Simulation summary

When Y4N3 (Pm-3m) is calculated with r2SCAN, the calculated band gap is 0.00 eV.

When NaLiSi₂ (C2/c, no. 15) is calculated with LDA, the energy of formation is -0.05 eV/atom.

When Cs₂LiFe₂S₄ (C2, no. 5) is calculated with r2SCAN, the energy of formation is -1.15 eV/atom.

When MgFeGe (P4/nmm, no. 129) is calculated with r2SCAN, the net moment is 0.84 μB/atom.

We ran G₀W₀@r2SCAN (with r2SCAN's spin-orbit coupling added) on Na₂PdSe₂ (Cmc2₁, no. 36) and found that its calculated least direct gap by G0W0 with spin-orbit coupling is 2.20 eV and its calculated excess of the least direct gap over the band gap by G0W0 with spin-orbit coupling is 0.46 eV.

When Mn₂O₃F (Cmcm, no. 63) is calculated with r2SCAN+rVV10, the largest atomic moment is 3.19 μB, the magnetisation is 0.00 T and the lead of parallel spins over the best other order is -16 meV per magnetic atom.

When Na₅Co₂H₁₃ (Amm2, no. 38) is calculated with PBE, the net moment is 0.00 μB/atom.

When Cs₂MgBr₄ (Pnma, no. 62) is calculated with r2SCAN+rVV10, the net moment is 0.00 μB/atom.